Calculated properties

DFT (PBEsol) gives In2NP in P3m1, No. 156 a lattice constant a of 3.813 Å, a lattice constant c of 6.367 Å, a density of 5.687 g/cm³, a mean distance to the nearest neighbour of 2.262 Å and a shortest distance between two atoms of 2.160 Å.
DFT (PBE) gives Sn on the Sb site (SnSb) in B2SbAs in P-4m2, No. 115 (site fraction 1/8) a lattice constant a of 3.562 Å, a lattice constant c of 5.079 Å, a mean distance from the doped site to its 4 nearest neighbours of 2.257 Å and a change in volume per atom of -0.128 %.
DFT (PBE) gives the (1 0 1) surface of tetragonal TiH2 (12.6 Å thick) a work function of 4.11 eV.
Experimentally, Te (P3121) has an electron affinity of 4.6 eV. PBEsol+SOC predicts that the (0001) surface of trigonal Te in P3121 (6.0 Å film) has an electron affinity of 5.45 eV.